{"compound": "monoclinic AlIn3Sc2N6", "space_group": "P2/m, no. 10", "system": "Pb on the In site (PbIn) (site 1 of 2), 1 in every 6 substituted", "method": "SevenNet-l3i5+D3(BJ) (machine-learned potential)", "ΔE_sub [eV]": 1.9}